Compound  Symmetry  System  Theory  Volume [Å^3/atom]
In5Al3N4P4  No. 156  biaxially strained by +2% in the (0001) plane  r²SCAN  18.9